compound, space group, case, method, remark, surface energy per unit area [J/m²]
Au3 Pd4 Sc1(100) surface, "I4/mmm, No. 139", 10.2 Å film, HISS, doubtful: it includes the strain energy of another functional's geometry, 1.35